Q: What does LAK on r2SCAN geometries give for a Ga atom (neighbours O at 1.87, 1.92, 1.99 and 2.21 Å; nearest metal Ga at 2.89 Å; 1.8 Å from the defect) with the most spin in its sphere at an O vacancy (charge +1; the missing O was bonded to 2 Ga and 1 Zn; nearest metals Ga at 1.8 Å, Zn at 2.0 Å, Ga at 2.7 Å, Ga at 3.5 Å and Ga at 3.6 Å) in amorphous Ga-Zn mixed oxide with a molar Ga-to-Zn ratio of 1:1 (remark: a learned potential made the glass; this form is never the stable one in HSE06)?
A: The integrated s spin density within the atom's PAW sphere is 0.138 electrons, the p-electron spin moment of the atom within its PAW sphere is 0.111 electrons and the d-projected spin population within the atomic PAW sphere is 0.001 electrons.

Task: estimate the LAK on r2SCAN geometries result for an In atom (neighbours O at 2.09, 2.11, 2.12 and 2.22 Å; nearest metal Ga at 3.08 Å; 1.76 Å from the defect) at an O vacancy (charge +1; the missing O was bonded to 1 In and 2 Ga; nearest metals In at 1.8 Å, Ga at 1.8 Å, Ga at 2.8 Å, Ga at 3.2 Å and Zn at 3.6 Å) in low-density amorphous InGaZnO4 (4.75 g/cm³) (remark: a learned potential made the glass; this form is never the stable one in HSE06).
Answer: integrated s spin density within the atom's PAW sphere 0.045 electrons, p-electron spin moment of the atom within its PAW sphere 0.041 electrons and d-projected spin population within the atomic PAW sphere 0.010 electrons

Task: estimate the HSE06 on r2SCAN geometries result for an O atom (neighbours Zn at 1.95 Å (which has 4 O), Zn at 2.06 Å (4 O), In at 2.14 Å (4 O), In at 2.24 Å (6 O); 2.94 Å from the defect) at an O vacancy (charge +1; the missing O was bonded to 2 In and 1 Ga; nearest metals Ga at 1.6 Å, In at 2.0 Å, Zn at 3.2 Å, Zn at 3.3 Å and In at 3.3 Å) in amorphous In-Ga-Zn oxide (In:Ga:Zn = 5:1:6) (remark: a learned potential made the glass; this form is never the stable one in HSE06).
Answer: integrated s spin density within the atom's PAW sphere 0.003 electrons and p-electron spin moment of the atom within its PAW sphere 0.055 electrons

Task: estimate the r2SCAN meta-GGA result for a Ga atom (neighbours O at 1.84, 1.85 and 1.86 Å; nearest metal Zn at 2.62 Å; 3.08 Å from the defect) with the most spin in its sphere at an O vacancy holding one H (charge 0; as H on metal; the missing O was bonded to 2 Ga and 2 Zn; nearest metals Zn at 1.8 Å, Zn at 2.2 Å, Ga at 2.7 Å, Ga at 3.1 Å and Ga at 3.4 Å) in amorphous 1:3:6 indium-gallium-zinc oxide (remark: a learned potential made the glass; this form is never the stable one in HSE06).
Answer: integrated s spin density within the atom's PAW sphere 0.111 electrons, p-electron spin moment of the atom within its PAW sphere 0.100 electrons and d-projected spin population within the atomic PAW sphere 0.010 electrons